First-principles data

## Hf4Pt3Au (Pm, no. 6)
r²SCAN results
ρ: 16.37 g/cm3
mean nearest-neighbour (NN) spacing: 2.752 Å
lattice parameter along the a axis: 5.462 Å
b lattice parameter: 4.298 Å
cell parameter along the c axis: 6.808 Å
conventional-cell β: 108.3 deg

## D019 WCo3 (P63/mmc, no. 194), collinear AFM, moments changing sign from one (0001) plane to the next
GGA-PBEsol results
ρ: 13.47 g/cm3
mean nearest-neighbour (NN) spacing: 2.459 Å